Simulation summary

crystal	symmetry	system	functional	remark	theoretical band gap [eV]
Zr3MoRu2Si3	Amm2	-	r2SCAN	-	0.0
PrRuSi	P4/nmm	in the PrCoSi lattice	PBEsol+DMFT	4f levels left out	0.0